Formula; Space group; System; Theory; Remark; Work function φ [eV]; measured
(0001) beta-molybdenum disilicide surface; -; 11.0 Å film; HSE; -; 4.2; MoSi2 (I4/mmm): work function = 4.73 eV
(0 0 1) ordered Hf₀.₅Ti₀.₅N surface; Pmmn; 12.5 Å film; rev-vdW-DF2; -; 3.7; -
(1 0 0) PbSiGe₂ surface; Pmn2₁; 6.3 Å film; GGA-PBE; -; 4.1; -
half-Heusler LuPtBi; F-43m; (110) surface, 11.8 Å film; optB88-vdW; -; 4.1; -
Co2Al5; C2/m; (100) surface, 8.4 Å film; optB88-vdW; -; 4.5; -
WTe₂ (tungsten ditelluride); -; neutral tungsten-on-tellurium antisite defect in a sheet, 36-atom cell; DFT-LDA; doubtful; 4.2; -
(1 0 0) NaYZnN₂ surface; I4mm; 3.5 Å film; GGA-PBE; -; 2.0; -
(1 0 0) TiTaSi₂ surface; Immm; 7.1 Å film; PW91; -; 4.1; -